DFT results

| Compound | Symmetry | System | Method | Remark | Result | observed |
|---|---|---|---|---|---|---|
| ScMgLiBr₆ | P3̄1c | temperature: 300 | Boltzmann equation in PET-MAD, on a structure that the potential relaxed and DFT didn't | - | share of the lattice thermal conductivity that is tunnelling between modes at 300 K by the Boltzmann equation in a learned potential 23 %; share of the heat-carrying phonons' scattering that is by four-phonon collisions at 300 K by the Boltzmann equation in a learned potential 9 %; free path beyond which half of the heat is carried at 300 K by the Boltzmann equation in a learned potential 12.2 nm | - |
| HgCsAs | P6₃/mmc | - | r²SCAN+rVV10 | - | density 6.60 g/cm³; energy above competing phases -15 meV/atom; cohesive energy 1.99 eV/atom; states at Fermi level 0.03 per eV per atom | - |
| CsK5O2I2 | P4/mmm | - | r²SCAN, of the electrons alone, at long wavelengths | - | birefringence 0.044; refractive index 1.743 | - |
| Sr₂H₆BI | Pmm2 | wavelength: 1064 | at 1064 nm, r²SCAN carried to HSE06's gap by Miller's rule | - | phase-matched effective d at 1064 nm in the best direction 0.00 pm/V; phase-matched d²/n³ at 1064 nm 0.00 pm²/V²; powder's d at 1064 nm 2.03 pm/V; largest d for like polarisations at 1064 nm 3.53 pm/V | - |
| forsterite (Mg₂SiO₄) | Pnma | - | HSE06, of the electrons alone, at long wavelengths | - | birefringence 0.032; refractive index 1.637 | size of the birefringence = 0.035 (forsterite, at 589 nm, gamma minus alpha), refractive index = 1.66 (forsterite, at 589 nm) |
| AuMn₂H | I4̄m2 | - | r²SCAN | - | density 10.13 g/cm³; cohesive energy 3.22 eV/atom; states at Fermi level 0.373 per eV per atom | - |
| K₂GeCl₆ | P6₃mc | - | r²SCAN | - | calculated band gap 2.63 eV | - |
| Sn3I8Cl12 | C2 | - | r²SCAN+rVV10 with independent particles and HSE06's gap, where absorption reaches 1 per μm | by direct transitions alone, 0.57 eV above the indirect gap | photon energy at which absorption reaches 1 per μm 2.29 eV | - |
| Zn₂TeI₂ | I4̄m2 | - | r²SCAN+rVV10, averaged at 300 K | - | mean hole mass 0.81 mₑ | - |
| LaLiRb₂I₆ | I4/m | - | r²SCAN+rVV10 | - | energy of formation -1.65 eV/atom | - |
| CuSr₂SiH₂ | R3m | - | r²SCAN | - | calculated band gap 0.00 eV | - |
| KNbS3 | Cmc21 | gap: HSE06, wavelength: 589, thickness: 500 | an independent-particle absorption spectrum (r²SCAN, shifted to HSE06's gap) | - | calculated height of the onset of absorption above the band gap 0.30 eV; spread of the onset of absorption between polarisations 1.20 eV; absorption coefficient at 589 nm 13.68 per μm; limiting solar efficiency of a film 500 nm thick 24.0 % | - |
| A15 Ta₃Si | Pm3̄n | - | r²SCAN | - | energy of formation -0.30 eV/atom | Ta3Si (P42/n): formation enthalpy = -36.9 kcal/mol (298 K) |
| BiCuTe2 | P3m1 | - | r²SCAN | - | net moment 0.00 μB/atom | - |
| NbI₂Cl₃ | Pmn2₁ | - | r²SCAN+rVV10 | - | net moment 0.00 μB/atom | - |
| Be₃Zr₂Si | Pmmn | - | phonons alone in r²SCAN, at 300 K | - | mean free path of electrons at 300 K in r2SCAN 6.4 nm | - |
| BaLi₂Br₄ | I4̄2m | - | r²SCAN+rVV10 | - | bulk modulus 22 GPa | - |
| Cd₃KCsO₄ | Cm | - | r²SCAN | - | volume 19.0 Å³/atom | - |
| Ir2BeB2 | I4/mmm | - | anisotropic Eliashberg theory in r²SCAN | - | superconducting temperature by anisotropic Eliashberg theory in r2SCAN 0.0 K | - |
| Co₃YGe₂ | P6/mmm | - | GGA-PBE | - | volume 14.7 Å³/atom | - |
| VP₂ | C2/m | - | r²SCAN+rVV10 | - | energy of formation -0.69 eV/atom | - |
| MgCsBr₃ | P6₃/mmc | - | r²SCAN+rVV10 | - | density 4.14 g/cm³; energy above competing phases -39 meV/atom; cohesive energy 3.32 eV/atom | - |
| ZnBa₂H₆ | Fm3̄m | gap: own, wavelength: 589, thickness: 500 | an independent-particle absorption spectrum (r²SCAN, shifted to LDA's gap) | - | calculated height of the onset of absorption above the band gap 0.26 eV; spread of the onset of absorption between polarisations 0.00 eV; absorption coefficient at 589 nm 4.10 per μm; limiting solar efficiency of a film 500 nm thick 23.2 % | - |
| PdRhMg₂ | Fm3̄m | - | r²SCAN | - | density 7.06 g/cm³; energy above competing phases -6 meV/atom; states at Fermi level 0.24 per eV per atom | - |